Computed values

Formula & Space group & Case & lab value & Theory & Remark & Result \\
\hline
MoRu & Pm$\bar{3}$m, cubic & - & - & DFT-HSE06 & - & electronic DOS in a window of about ±0.2 eV centered on the Fermi energy 0.817 states/eV per atom; spin polarization ratio near the Fermi energy 40.44 %; largest single-site spin moment (m$_{max}$) 0.810 μB \\
C$_{8}$H$_{10}$S$_{4}$ & P2$_{1}$, monoclinic & - & - & rVV10 & - & V/N 11.3 Å^3/atom \\
WZnAl2 & I-4m2 & - & - & BEEF-vdW & - & E$_{form}$ -0.07 eV atom⁻¹ \\
KCN5O2 & Cc & -1.5% biaxial strain in the (001) plane & - & PBEsol+D3 & - & computed minimum direct energy gap 2.806 eV \\
Cs2K4I5Br & Amm2 & +3.6% shear strain between [001] and [010] & - & DFT-HSE06 & - & mean nearest-neighbor separation 3.510 angstrom; d$_{min}$(K–first shell) 3.300 angstrom; maximum first-shell bond length around potassium 3.964 angstrom \\
SrV$_{10}$O$_{15}$ & Cmce, orthorhombic & +1% strain applied along the [010] axis & - & DFT-r2SCAN & - & strain energy E$_{s}$ -49.02 meV per atom \\
NbCrW & P-4m2 & - & - & DFT-r2SCAN & - & E$_{form}$ 0.16 eV atom⁻¹ \\
Sc$_{4}$ZrNi$_{5}$ & P4/mmm, tetragonal & shear strain of +1.5% between the [001] and [100] directions & - & PET-MAD-S 1.6 (machine-learned potential) & - & strain energy E$_{s}$ 0.372 meV per atom; shear stress 0.524 GPa \\
BaCo$_{2}$Ga$_{2}$ & I4/mmm, tetragonal & - & - & PET-OMat-S (machine-learned potential) & - & E$_{form}$ -0.15 eV atom⁻¹ \\
FeCo$_{5}$Ge$_{3}$ & P6$_{3}$/mcm, hexagonal & - & - & PET-OMat-S (machine-learned potential) & - & V/N 11.8 Å^3/atom \\
FeRh3Ni3 & I4mm & - & - & DFT-HSE06 & doubtful: the cell isn't fully relaxed & net magnetization 1.32 μ_B/atom \\
Pd$_{2}$S$_{3}$ & R$\bar{3}$, rhombohedral & - & - & DFT-PBEsol & - & E$_{form}$ -0.27 eV atom⁻¹ \\
Sc2TaVO8 & Amm2 & - & - & SevenNet-0 (machine-learned potential) & - & Voigt–Reuss–Hill shear modulus 37.45 GPa; polycrystalline Young's modulus (Hill) 95.97 GPa; ν$_{H}$ 0.281; polycrystalline P-wave velocity 5.293 km/s; shear sound speed (polycrystalline) 2.920 km/s; Θ$_{D}$ (elastic) 400.3 K \\
RuNi3Rh3Al & R3m & - & - & DFT-r2SCAN & - & ρ 10.16 g/cm^3; mean nearest-neighbor separation 2.450 angstrom; unit-cell parameter a 4.127 angstrom; c-axis lattice parameter 20.36 angstrom; Rh-site bond length averaged over the 14 nearest neighbours 2.702 angstrom \\
TiCo$_{4}$Ir & F$\bar{4}$3m, cubic & - & - & DFT-PBEsol & - & lowest zone-center optical phonon frequency (negative if imaginary) 107.4 cm^-1 \\
Hf$_{2}$OCl$_{5}$ & I4/mmm, tetragonal & - & - & DFT-r2SCAN & - & E$_{form}$ -2.19 eV atom⁻¹ \\
chalcopyrite CuGaSe2 & I-42d & +1.6% biaxial strain in the (110) plane, other dimensions held & unstrained CuGaSe2 (chalcopyrite, I-42d): band gap = 1.73 eV (low temperature) & SCAN & - & computed minimum direct energy gap 0.312 eV \\
Y3AlO6 & R3 & at 3 GPa & - & HSE06@PBE & - & computed VBM–CBM gap 6.46 eV \\
C$_{2}$H$_{18}$CdN$_{2}$O$_{12}$S$_{2}$ & P$\bar{1}$, triclinic & at p = 1.5 GPa & - & r²SCAN+D3(BJ) & - & electron band mass 0.86 m_e \\
ScAlSi$_{2}$ & P$\bar{3}$m1, trigonal & - & - & DFT-r2SCAN & - & elastic stiffness c33 113.4 GPa; elastic stiffness c44 46.56 GPa; ν$_{H}$ 0.309; polycrystalline P-wave velocity 6.821 km/s; shear sound speed (polycrystalline) 3.583 km/s; Θ$_{D}$ (elastic) 456.8 K \\
C$_{20}$H$_{12}$As$_{4}$S$_{4}$ & C2/c, monoclinic & - & - & PET-MAD-S 1.6+D3(BJ) (machine-learned potential) & - & E$_{form}$ 0.08 eV atom⁻¹ \\
MgPb$_{4}$S$_{4}$Se & R3m, rhombohedral & - & - & DFT-r2SCAN & - & hole effective mass m$_{h}$* harmonically averaged over directions 0.185 m_e \\
Ti$_{2}$PtNiSi$_{2}$ & R3m, rhombohedral & +2.4% strain applied along the [11$\bar{2}$0] axis & - & SCAN+rVV10 & - & strain energy E$_{s}$ 6.642 meV per atom; uniaxial tensile stress (negative in compression) 5.719 GPa \\
Cr$_{2}$Au$_{5}$Si & Pbam, orthorhombic & - & - & DFT (LDA) & not the ground state & net magnetization 0.92 μ_B/atom \\
Cu$_{2}$HgSiS$_{4}$ & I$\bar{4}$2m, tetragonal & - & - & PET-MAD-S 1.6+D3(BJ) (machine-learned potential) & - & lowest zone-center optical phonon frequency (negative if imaginary) 42.58 cm^-1 \\
Cd$_{2}$TiO$_{4}$ & P4$_{3}$22, tetragonal & - & - & DFT-r2SCAN & - & electron band mass 0.44 m_e \\
ordered MoS$_{0.5}$Se$_{1.5}$ & P3m1, trigonal & - & - & rev-vdW-DF2 & - & K$_{0}$ 52 GPa \\
MoMn$_{3}$ & Cmcm, orthorhombic & - & - & DFT-PBEsol & - & V/N 11.9 Å^3/atom \\
C$_{9}$H$_{11}$NO$_{3}$ & P1, triclinic & - & - & rVV10 & - & computed VBM–CBM gap 3.39 eV \\
MgCdHg$_{2}$S$_{4}$ & P4mm, tetragonal & - & - & DFT-HSE06 & - & electronic DOS in a window of about ±0.2 eV centered on the Fermi energy 0.091 states/eV per atom \\
La3Te4 & R-3m & - & - & r²SCAN+rVV10 & - & ρ 5.818 g/cm^3; mean nearest-neighbor separation 3.173 angstrom; unit-cell parameter a 4.607 angstrom; c-axis lattice parameter 43.19 angstrom; mean first-shell distance ⟨R⟩ for the Te site 3.243 angstrom \\
Bi$_{2}$RuTiO$_{6}$ & C2/m, monoclinic & - & - & DFT-r2SCAN & - & V/N 12.7 Å^3/atom \\